DFT results

With PBEsol, we obtain for Nb$_{Ta}$ in MoTaN$_2$ (P-6m2, No. 187) (1 in 9) a density of states within about 0.4 eV of the Fermi level of 0.423 states/eV per atom.
With LDA (VWN), we obtain for the (110) surface of zinc-blende GaBi (F-43m) (11.2 Å film) (remark: doubtful: it includes the strain energy of another functional's geometry) a surface energy of 0.50 J/m2.